At the r²SCAN+rVV10 level, KMgPO4·6H2O (Pmn21) shows a modulus of the magnesium nuclear quadrupole coupling e²Qq/h of 4.06 MHz, a highest nuclear quadrupole resonance frequency of magnesium of 1.18 MHz, an electric field gradient Vzz at P of -0.79 ×10²¹ V/m² and a (Vxx − Vyy)/Vzz at the P site of 0.78.
According to r²SCAN+U, Ca3GdTi4O12 (Pm) has a N_3d(EF) of Ca in states/(eV·Ca atom) of 0.013, a N_5d(EF) of Gd in states/(eV·Gd atom) of 0.018, a N_4f(EF) of Gd in states/(eV·Gd atom) of 0.046, a N_3d(EF) of Ti in states/(eV·Ti atom) of 0.68 and a N_2p(EF) of O in states/(eV·O atom) of 0.021.
According to r2SCAN, La4CoRu3Si4 (P-4m2) has a C11 of 181 GPa, a C12 of 69.3 GPa, a C13 of 34.4 GPa, a C33 of 58.7 GPa, a C44 of 26.1 GPa and a C66 of 98.5 GPa.
At the r2SCAN level, CsCuRu2O8 (R-3) shows a Cu local moment of -0.42 μB and a Ru local moment of 0.51 μB.